Simulation summary

crystal & system & functional & remark & result \\
\hline
cyclo[C(CH$_2$)CHCHCHCH]* + * → cyclo[C(CH$_2$)CCHCHCH]* + H* on Al$_3$Sc(111) (Al/Sc-terminated) & - & optB88-vdW//rev-vdW-DF2 & not checked against measurements & ΔE of reaction with adsorbates at infinite separation 0.07 eV \\
the aqueous cleavage of the Si-Ge bond of Si(GeH3)(OH)2-GeH3 (a cluster model of SiGe) by HF with H3O⁺ & 3 further explicit waters, etchant at 1 mol/L, its parts already together, associative path & ωB97M-V/SMD//B3LYP-D4 & this method missed its lab check; ωB97M-V's barriers for Ge and SiGe are far above those from measured etch rates & gas-phase electronic energy term in the Gibbs free energy barrier ΔG‡ at 25 °C 86.6 kJ mol⁻¹; implicit solvation contribution to the free energy barrier at 25 °C -92.0 kJ mol⁻¹; ZPE contribution to ΔG‡ at 25 °C 19.2 kJ mol⁻¹; thermal enthalpy correction to ΔG‡ (excluding ZPE) at 25 °C -1.6 kJ mol⁻¹; entropy correction (-TΔS) to the Gibbs activation energy at 25 °C 57.7 kJ mol⁻¹ \\
gaseous ZrCpBr2 & name: dibromo(cyclopentadienyl)zirconium & ωB97M-V//ωB97X-D3(BJ) & not checked against measurements; a ground state's spin is unsure & adiabatic EA 1.12 eV; anion vertical electron detachment energy (VEDE) 1.28 eV \\
La-doped polar orthorhombic HfO$_2$ (Pca2₁) with La on 6.25% of cation sites and charge-compensating vacancies on 1.56% of O sites & (001) film, ε$_{xx}$ = ε$_{yy}$ = +2%, single SQS cell (Hf$_{30}$La$_2$O$_{63}$) & GGA-PBEsol & not checked against measurements & a-axis lattice constant 5.364 angstrom; b-axis length 5.145 angstrom; c-axis lattice parameter 5.028 angstrom \\
clean NiAl(110) with adsorbed InCl$_3$ & non-dissociative adsorption, θ = 1.08 nm⁻² & r²SCAN+rVV10 & - & min. d(In–Ni), adsorbate In to surface Ni 2.45 angstrom; min. d(Cl–Al), adsorbate Cl to surface Al 2.32 angstrom; largest In-Cl bond length change, adsorbed minus free molecule 0.339 angstrom \\
amorphous InGaZnO4 of low density (5.24 g/cm³) & O atom (neighbours Ga at 1.77 Å (which has 4 O), Zn at 1.96 Å (4 O), Zn at 1.99 Å (4 O); 3.01 Å from the defect) at an O vacancy holding one H (charge -1; as H on metal; the missing O was bonded to 2 Ga and 1 Zn; nearest metals Ga at 1.8 Å, Zn at 2.0 Å, Ga at 2.8 Å, Zn at 3.1 Å and Zn at 3.6 Å) & LAK ΔSCF on r²SCAN geometries & not checked against measurements; a learned potential made the glass; it may ionize in a larger cell; metals trap two of the electrons, and in HSE06 such forms are almost never as stable as charge +1; without the cell's charged background, about 0.2 eV higher per unit of positive charge & XPS chemical shift ΔE$_b$ of the O 1s level relative to its mean in the defect-free film -0.06 eV \\
Y-doped polar orthorhombic (Pca2_1) Hf$_{0.5}$Zr$_{0.5}$O$_2$ with Y on 6.25% of cation sites, compensating vacancies on 1.56% and uncompensated vacancies on 3.12% of the O sites & fully relaxed, single Hf$_{15}$Zr$_{15}$Y$_2$O$_{61}$ SQS & r²SCAN+rVV10 & - & cell volume normalized per cation site 33.74 Å3; d$_{polar}$, anion average, referenced to fluorite sites 0.275 angstrom \\
cluster of 3 Ti atoms on the bare RuO$_2$(110) surface & lowest-energy configuration found, surface reaction allowed & RPBE & the same calculation in r2SCAN+rVV10 missed its lab check; it reacts with the surface, and a lower structure may well be missing; the slab's magnetism may be an artefact & island binding energy per atom with respect to well-separated adatoms (> 0 if bound) 1.15 eV; formation energy per atom relative to the bulk metal -3.92 eV; cohesive energy per atom of the adsorbed cluster, including its bonding to the surface, vs. free atoms (positive = bound) 8.73 eV \\